Calculations on Hf0.5Zr0.5O2:C (12.5 cat%) in the monoclinic P21/c phase (zero stress, one Hf14Zr14C4O64 special quasirandom structure (SQS)) with HSE06 on r2SCAN+rVV10 geometries (remark: not checked against measurements) yield an energy above the polar orthorhombic phase (Pca2_1) of -61.3 meV per formula unit.
With HSE06 on r2SCAN geometries, we obtain for a Zn atom (bonded to 4 O at 1.88 to 2.03 Å) in a-In–Ga–Zn–O with cation ratio In:Ga:Zn = 1:3:6 (quenched, defect-free, sample ID 3) (remark: such values missed their lab check; a learned potential made the glass) a ⁶⁷Zn quadrupole coupling constant (C_Q) of 24.8 MHz.
With r2SCAN+rVV10, we obtain for polar orthorhombic (Pca21) ZrO2 with Sc on 6.25% of the cation sites and Nb on 6.25% of the cation sites (stress-free, one quasi-random Zr28Sc2Nb2O64 cell, lowest unconstrained path found for polarization reversal in 32 formula units) (remark: not checked against measurements; its saddle is one of uniform reversal) a ferroelectric switching barrier of 38.8 meV per formula unit.
Calculations on the reaction MoOCl4(g) + CO(g) → Mo(s) + CO2(g) + 2 Cl2(g) with RPBE//rev-vdW-DF2 (remark: this method missed its lab check, putting depositions too far uphill) yield an electronic reaction energy ΔE_r of 3.60 eV, a reaction Gibbs energy at 200 °C with all gaseous species at partial pressures of 1 bar of 3.13 eV, a reaction Gibbs energy at 300 °C with all gaseous species at partial pressures of 1 bar of 3.03 eV and a reaction Gibbs energy at 400 °C with all gaseous species at partial pressures of 1 bar of 2.93 eV.
Calculations on a vacant Si site at the Si-core 30° Shockley partial on the (0001) plane of hexagonal SiC [P63mc] (4H polytype, Burgers vector 1/3⟨1-100⟩, line along ⟨11-20⟩, glide plane (0001), core structure: glide set, with its core atoms paired along the line, one defect per 12.3 Å of line) with HSE06 on r2SCAN geometries (remark: not checked against measurements; a neighbour fills the vacancy at the core or in the bulk) yield a thermodynamically stable defect charge state at the core, midgap Fermi level of 1 e, a thermodynamically stable defect charge state in bulk, midgap Fermi level of 1 e, a charge transition level ε(+2/+1) at the dislocation core, relative to the bulk VBM of 1.09 eV, a charge transition level ε(+1/-1) at the dislocation core, relative to the bulk VBM of 1.75 eV, a charge transition level ε(-1/-2) at the dislocation core, relative to the bulk VBM of 2.31 eV and a +2/+1 charge-state transition energy in the bulk crystal, away from the dislocation, referenced to the bulk valence band edge of 1.31 eV.
Calculations on a Zn atom (bonded to 4 O at 1.86 to 2.15 Å) in a-In–Ga–Zn–O with cation ratio In:Ga:Zn = 1:3:2 (quenched, defect-free, sample ID 1) with r2SCAN with semicore states (remark: such values missed their lab check; a learned potential made the glass; the sign means little, as η is near 1) yield a ⁶⁷Zn quadrupole coupling constant (C_Q) of 25.3 MHz.
With r2SCAN + spin-orbit coupling, we obtain for orthorhombic PbSr [Cmcm] (r2SCAN-relaxed structure, c < a < b) an areal ballistic conductance for transport normal to the (001) plane of 0.224 ×10¹⁵ S/m², an areal ballistic conductance for transport normal to the (100) plane of 0.179 ×10¹⁵ S/m², an areal ballistic conductance for transport normal to the (010) plane of 0.129 ×10¹⁵ S/m², an areal ballistic conductance for transport normal to the (110) plane of 0.184 ×10¹⁵ S/m², an areal ballistic conductance for transport normal to the (101) plane of 0.217 ×10¹⁵ S/m² and an areal ballistic conductance for transport normal to the (011) plane of 0.215 ×10¹⁵ S/m².
With PBEsol + Boltzmann transport with a constant mean free path, we obtain for CsAgCl3 [I4/mmm] (r2SCAN structure) (remark: the same calculation in r2SCAN missed its lab check; without dispersion, so weakly bound layers or chains may lie too far apart; the mean Hall coefficient's sign depends on the scattering that is assumed; so anisotropic that a polycrystal's value can lie far from the mean) an initial slope dρ_H/dB of the ordinary Hall resistivity for B ∥ a at 295 K (negative if electron-like) of 21.2 ×10⁻¹⁰ m³/C, a low-field ordinary Hall coefficient R_H at 295 K for B ∥ c of -52.8 ×10⁻¹⁰ m³/C and a directionally averaged low-field Hall coefficient R_0 at T = 295 K of -3.45 ×10⁻¹⁰ m³/C.
With RPBE, we obtain for an adsorbed ruthenium cluster of 5 atoms on the clean Ti-terminated TiN(111) surface (lowest-lying isomer found, unreacted with the support) (remark: the same calculation in r2SCAN+rVV10 missed its lab check; a much lower form may have been missed; a larger cell may hold a lower, longer shape; the slab's magnetism may be an artefact) a formation energy per atom relative to the bulk metal of 0.11 eV, a mean adsorption energy per atom relative to free atoms (positive = exothermic) of 5.87 eV and a fragmentation energy, N → 3 + 2 atoms, both fragments adsorbed of -0.45 eV.
With PBEsol on r2SCAN geometries, we obtain for Mn migration by the vacancy mechanism in Al3Sc [Pm-3m] (on Al's site, paired with a vacancy of Al) (remark: not checked against measurements; activation energies built on it missed their lab check) a barrier to long-range 3D migration of 1.33 eV and a highest saddle-point energy for solute jumps, relative to the most stable solute–vacancy pair of 1.33 eV.
Calculations on H2S on 1 ML H-capped Ge(110) (one H atop each top Ge) (coverage 0.74 × 10¹⁴ cm⁻², molecular state) with r2SCAN+rVV10 (remark: not checked against measurements) yield an adsorption energy (negative if bound) of -0.15 eV.
With r2SCAN+rVV10//rev-vdW-DF2, we obtain for SiBr2Cl adsorbed on the Si-terminated C54 TiSi2(111) surface (remark: the same calculation in rev-vdW-DF2 missed its lab check) a reaction energy of formation from gaseous HCl, SiH4, HBr and H2 of -3.33 eV.
Calculations on a C atom (in C2H4O; bonded to 3 H and C) of reacted MeCHO (turned into C2H6NO (with NH2 from the slab, on Si)) on amorphous Si2N2O with 1.7 NH2, 3.4 OH and 3.4 NH per nm² (adsorbate coverage of 0.85 per nm²) with r2SCAN ΔSCF on r2SCAN+rVV10 geometries (remark: its lab check passed, but had no case like this; one small patch, and a learned potential made the glass; the surface is metastable, as it has a lower form; other products may be lower) yield a binding energy E_b of the carbon 1s level with respect to the vacuum level of the surface without adsorbates (calibrated to one measured line) of 290.15 eV.
With rev-vdW-DF2//r2SCAN+rVV10, we obtain for the reaction Si-H* + CoCp2 → Si-Co(C5H5)* + CpH (ligand exchange on a hydrogen-ended surface) on H-covered Si(100)-(2×1) at 1 ML (one H per dimer atom) (surface supercell of 1.18 nm²) (remark: not checked against measurements) an E_ads of the unreacted molecule (negative = bound) of -0.57 eV, a best-site reaction energy including product desorption, from separated reactants to separated products (best of the sites found) of 0.34 eV and a pre-desorption reaction energy, from separated reactants to adsorbed products of 0.12 eV.
Calculations on an H atom (neighbours Zn at 1.79 Å (which has 4 O), In at 2.06 Å (4 O); nearest O at 2.43 and 2.52 Å) with the most spin in its sphere at interstitial H (charge 0; as H on metal; nearest metals Zn at 1.8 Å, In at 2.1 Å, In at 2.7 Å, Ga at 3.2 Å and In at 3.5 Å) in InGaZnO4 (amorphous, quench rate = 270 K/ps) with LAK on r2SCAN geometries (remark: a learned potential made the glass; the structure isn't a minimum in HSE06; this form is never the stable one in HSE06) yield a ¹H Fermi contact hyperfine coupling of 651 MHz, a smallest-magnitude eigenvalue of the ¹H hyperfine matrix of 648 MHz, a ¹H hyperfine coupling tensor principal component (intermediate in magnitude) of 649 MHz and a principal value of A(¹H) with the largest magnitude of 655 MHz.
With RPBE, we obtain for GeTe [R3m] (polar rhombohedral structure, in tension along [0001], other stresses relaxed) a true tensile stress σ at ε = 1% of 0.15 GPa, a true tensile stress σ at ε = 2.5% of 0.35 GPa, a true tensile stress σ at ε = 5% of 0.56 GPa, a true tensile stress σ at ε = 7.5% of 0.65 GPa, a true tensile stress σ at ε = 8.8% of 0.67 GPa and a true tensile stress σ at ε = 10% of 0.66 GPa.
Calculations on the reaction O-H* + AlMe3 → O-AlMe2* + CH4 (AlMe3 = trimethylaluminium) on Cu2O(100) with 5.6 bridging OH per nm² (a model of copper's native oxide) (1.43 nm² cell) with r2SCAN+rVV10 (remark: not checked against measurements) yield a ΔE_rxn (separated reactants → adsorbed products) of -2.33 eV, a reaction energy to the fully separated products, referenced to the separated reactants of -2.04 eV, a reaction energy between isolated reactants and isolated products, surface annealed of -2.41 eV and an E_des of the gaseous product of 0.30 eV.
Calculations on a carbon–oxygen defect pair (C_N–O_i) in beta-Si3N4 (charge 0, spin 1/2, on the N site with 3 Si at a mean 1.74 Å, about Cs symmetry, nucleus: Si with 3 N at 1.72 to 1.73 Å and 1 C at 1.89 Å, 2.54 Å from the atom with the most spin, mean of 2 alike) with DD-PBE0 on HSE06 geometries (remark: the isotropic part lacks core polarization) yield a ²⁹Si a_iso of -113 MHz and an anisotropic ²⁹Si hyperfine constant b (A∥ = a + 2b) of -10.4 MHz.
Calculations on CH2 on the (0001) face of low-quartz SiO2 bearing 9.7 geminal silanol groups per nm² (coverage 0.70 per nm², reacted: CH3O (with OH from the surface, on Si)) with RPBE-D3//r2SCAN+rVV10 (remark: the same calculation in r2SCAN+rVV10 missed its lab check; other products may be lower) yield an adsorption energy with surface reaction, referenced to the gas-phase molecule (exothermic negative) of -2.65 eV.
Calculations on the gas-phase dissociative ionization e⁻ + GaMe3(NMe3) → GaMe2(NMe3) + CH3⁺ + 2 e⁻ with PBE0-D3(BJ)//ωB97X-D3(BJ) (remark: not checked against measurements) yield a 0 K thermochemical threshold energy of 13.23 eV.
With RPBE//rev-vdW-DF2, we obtain for the reaction RuH2(PF3)3* → RuH2(PF3)2* + PF3* on Ru/Si-terminated CsCl-type RuSi(110) an activation energy from the adsorbed reactant of 0.96 eV.
Calculations on the loss of F⁻ from HOF on gas-phase electron attachment to leave neutral OH with B2GP-PLYP-D3(BJ)//ωB97X-D3(BJ) (remark: not checked against measurements) yield a 0 K thermochemical threshold energy of -1.50 eV.
With PBEsol + Boltzmann transport, we obtain for AlB2-type ScB2 [P6/mmm] (remark: the same calculation in r2SCAN missed its lab check) a ρ_a(295 K), phonon-limited of 7.06 μΩ-cm, an electron-phonon resistivity at 295 K along [001] of 8.19 μΩ-cm and a phonon-limited electrical resistivity at 295 K, averaged over directions of 7.40 μΩ-cm.
Calculations on gaseous WCl3(NH2)⁺ (cation of: amidotrichlorotungsten) with ωB97M-V//ωB97X-D3(BJ) yield a spin multiplicity of the lowest electronic state of 2.
With r2SCAN-D4/SMD//B3LYP-D4, we obtain for the scission of the Si-N bond of SiF3-NH2 (a Si3N4 model cluster) by OH⁻ in aqueous solution (plus 3 explicit H2O, etchant conc. 1 M, proceeding associatively) (remark: this method missed its lab check; the change with temperature is unreliable; ωB97M-V's Si-N barriers are far below those from measured etch rates) a log10 of the reaction rate per bond in 1/s from the Eyring equation at 80 °C with 1 M etchant of 6.2.
With LDA, we obtain for polar orthorhombic (Pca21) ZrO2 with Zn on 3.12% of the cation sites and compensating vacancies on 1.56% of the O sites ((111) film, in-plane biaxial strain +2%, a single quasi-random Zr31ZnO63 configuration) (remark: not checked against measurements) a lattice constant a of 5.253 angstrom, a b-axis lattice parameter of 5.055 angstrom and a c-axis lattice constant of 5.069 angstrom.
With CCSD(T)//ωB97X-D3(BJ), we obtain for the vapor-phase conversion of Ga(C2H5)3 and AlCl3 into Ga(C2H5)2Cl and Al(C2H5)Cl2 by exchange of ligands (remark: not checked against measurements) a ΔH of reaction at 298 K of -6.3 kJ mol⁻¹.
With transition-state theory on r2SCAN+rVV10, we obtain for the reaction HfCl4 → HfCl3* + Cl* on hydroxylated monoclinic ZrO2 (-111) surface with a bridging OH density of 4.5 nm⁻² (lateral cell area 1.33 nm², under 10 Pa of gas) (remark: this method missed its lab check on sticking probabilities; an unconfirmed saddle; includes a rearrangement of the surface; the product can fall back, so it assumes a further step that takes 1 s; the product is barely a minimum; the saddle may be that of another motion; with estimated vibrations) a log10 of the net turnover frequency in s⁻¹ at 150 °C, neglecting competing reactions of -16.1, a log10 of the net turnover frequency in s⁻¹ at 250 °C, neglecting competing reactions of -13.0, a log10 of the net turnover frequency in s⁻¹ at 350 °C, neglecting competing reactions of -10.9 and a log10 of the net turnover frequency in s⁻¹ at 450 °C, neglecting competing reactions of -9.4.
Calculations on N vacancy close to the Si(001)/Si3N4 interface (distance to interface 1 = 3.7 Å, in a-Si3N4, Si coordination number 3) with HSE06 (remark: one site in one model) yield an integrated spin density in charge state 0 of 1 μB, a d_min(Si–Si) across the vacancy, q = 0 of 2.48 angstrom and a Hirshfeld spin on the main spin-bearing atom, Si, q = 0 of 0.32 μB.
Calculations on the etch reaction CuCl2(s) + 2 N2H4(g) → CuCl2(N2H4)2(g) of bulk CuCl2 [C2/m] with HSE06-D3(BJ)//r2SCAN+rVV10 (remark: only r2SCAN+rVV10 has a lab check's verdict) yield an overall reaction energy, normalized per atom removed of -0.45 eV.
Calculations on gaseous FeCl2(CO)4⁻ (doublet, anion of: tetracarbonyldichloroiron) with ωB97X-D3(BJ) yield a ZPE of 0.966 eV.
Calculations on the reaction Ru(EtCp)(dmpd)* → Ru(CH3C(CH)CHC(CH2)CH3)(EtCp)* + H* on Ru(0001) precovered with 3.8 NH per nm² (1.59 nm² cell, dmpd: 2,4-dimethylpentadienyl) with RPBE//rev-vdW-DF2 yield an E_TS(covered) − E_TS(clean), both relative to the gas phase of 0.97 eV.